Calculated properties

NiFe2O4 (space group Imma), (110) surface / r²SCAN (remark: may be polar) / surface energy 1.47 J/m2
Cu2MoO4 (space group R-3), (01-12) surface / r²SCAN+U+rVV10 / surface energy 0.52 J/m2